r2SCAN+rVV10 gives a neutral Sb-site vacancy (VSb) in BaZn2Sb2 (Pnma, no. 62) (Wyckoff 4c, x = 0.48, y = 0.25, z = 0.84, antimony-rich) (remark: ends as Zn on Sb's site beside a vacancy of Zn) an E_form of 2.0 eV. r2SCAN gives a neutral Ba-site vacancy (VBa) in barium aluminate (BaAl2O4) (P6322, no. 182) (Ba-rich regime) an E_form of 10.4 eV. r2SCAN predicts that a neutral Gd-site vacancy (VGd) in Gd7YO12 (I212121, no. 24) (Wyckoff position 4b (0.25, 0.78, 0), in the Gd-rich limit) has an E_form of 13.2 eV. r2SCAN gives a neutral Si-site vacancy (VSi) in Sc2FeSi2 (C2/m, no. 12) (4i site at (0.36, 0, 0.43), Si-rich conditions) an E_form of 3.3 eV. r2SCAN predicts that a neutral Fe vacancy in Fe5Si2B (I4/mcm) (site 4b at 0 0.5 0.25, Fe-rich) has an E_form of 0.5 eV. r2SCAN gives a neutral S vacancy in stannite Cu2CdSnS4 (I-42m) (S-rich) an E_form of 1.8 eV. r2SCAN predicts that a neutral Ir vacancy in Mg2Ir3Sb (P-3m1) (site 2d at 1/3 2/3 0.66, Ir-rich) has an E_form of -0.3 eV. r2SCAN predicts that a neutral P vacancy in B-type AlP3O9 (P21/c) (site 4e at 0.42 0.61 0.21, P-rich) has an E_form of 10.8 eV. r2SCAN predicts that a neutral Ga-site vacancy (VGa) in ScGa (Cmcm, no. 63) (Ga-rich regime) has an E_form of 2.3 eV. r2SCAN+rVV10 gives a neutral S-site vacancy (VS) in CuInTeS (Cc, no. 9) (S-rich regime) an E_form of 2.4 eV. r2SCAN predicts that a neutral Se vacancy in BaB2Se6 (Cmce) (site 16g at 0.21 0.19 0.59, Se-rich) has an E_form of 1.1 eV. r2SCAN gives a neutral Zr-site vacancy (VZr) in Zr5CuSn3 (P63/mcm, no. 193) (at (0.26, 0, 0.25), Wyckoff 6g, in the Zr-rich regime) an E_form of 2.1 eV. r2SCAN predicts that a neutral Pd-site vacancy (VPd) in PdIrTeO6 (P-31c, no. 163) (Pd-rich regime) has an E_form of 1.4 eV. r2SCAN gives a neutral Ca vacancy in Ca5Pd2 (C2/c) (site 8f at 0.22 0.08 0.32, Ca-rich) an E_form of 1.5 eV. r2SCAN gives a neutral Cu-site vacancy (VCu) in Zr3Cu4Si4 (Immm, no. 71) (Cu-rich regime) an E_form of 0.8 eV. r2SCAN+rVV10 predicts that a neutral S vacancy in CdGaSbS (R3m) (S-rich) has an E_form of 3.1 eV. r2SCAN+rVV10 gives a neutral S vacancy in Tl3USb3S8 (R-3m) (site 6c at 0 0 0.26, S-rich) (remark: Another defect let the crystal relax to a form that is 4 meV per atom lower, so the crystal is unstable at 0 K) an E_form of 1.4 eV. r2SCAN gives a neutral Ge-site vacancy (VGe) in Sc4Ru7Ge6 (Im-3m, no. 229) (Ge-rich regime) an E_form of 3.0 eV. r2SCAN predicts that a neutral Y-site vacancy (VY) in BaYCuS3 (Cmcm, no. 63) (Y-rich regime) has an E_form of 8.3 eV. r2SCAN predicts that a neutral Al-site vacancy (VAl) in Rh2Al9 (P21/c, no. 14) (Wyckoff 2a, (x, y, z) = (0, 0, 0), Al-rich chemical potentials) has an E_form of 1.4 eV. r2SCAN predicts that a neutral Mo-site vacancy (VMo) in La6MoO12 (R-3, no. 148) (Mo-rich regime) has an E_form of 13.8 eV. r2SCAN predicts that a neutral O-site vacancy (VO) in Zn4B6O12Se (I-43m, no. 217) (O-rich regime) has an E_form of 6.1 eV. In experiments on Ag (fcc, Fm-3m), the vacancy formation energy is 1.1 eV. r2SCAN predicts that the neutral vacancy (VAg) in silver (Ag) (Ag-rich regime) has an E_form of 0.9 eV. r2SCAN gives a neutral Zr vacancy in ZrO2 (Pca21) (Zr-rich) an E_form of 15.7 eV. r2SCAN gives a neutral N-site vacancy (VN) in SrSi6N8 (Imm2, no. 44) (Wyckoff 4c, x = 0.21, y = 0, z = 0.56, nitrogen-rich) an E_form of 4.6 eV. r2SCAN predicts that a neutral Ba-site vacancy (VBa) in CaFe2O4-type BaLa2O4 (Ba-rich regime) has an E_form of 7.5 eV. r2SCAN gives a neutral F vacancy in CuPtF6 (P-1) (site 2i at 0.42 0.7 0.87, F-rich) an E_form of 3.0 eV. r2SCAN gives a neutral Si-site vacancy (VSi) in Ti5Si4 (P41212, no. 92) (Wyckoff position 8b (0.14, 0.79, 0.92), in the Si-rich limit) an E_form of 3.2 eV. r2SCAN predicts that a neutral F-site vacancy (VF) in BaZnPF (P4/nmm, no. 129) (F-rich regime) has an E_form of 5.8 eV. r2SCAN predicts that a neutral Yb vacancy in YbHgSn (P63mc) (Yb-rich) has an E_form of 1.7 eV. r2SCAN gives a neutral Mg-site vacancy (VMg) in SrMg3SiN4 (I41/a, no. 88) (16f (0.02, 0.41, 0.56), under magnesium-rich growth conditions) an E_form of 5.3 eV. r2SCAN predicts that a neutral Nb-site vacancy (VNb) in NbPt3 (Pmmn, no. 59) (Nb-rich regime) has an E_form of 3.9 eV.